Computed values

CaLaSe<sub>2</sub> (R-3m)
functional: r2SCAN+SOC
average volume per atom: 27.2 Å³ per atom